| Formula | Functional | Remark | Distance from the F atom to its nearest neighbour, Mo (charge -1) [Å] | Bader charge of the F atom (charge -1) [e] |
|---|---|---|---|---|
| substitutional F at one S site next to a vacant S site in the same S plane of freestanding single-layer 2H-MoS<sub>2</sub> | HSE06 | such sites, shapes and spins missed their lab check | 2.18 | -0.73 |